According to MS2, tetragonal Al2CS [P-4m2] has a formation energy from the elements of -0.64 eV/atom.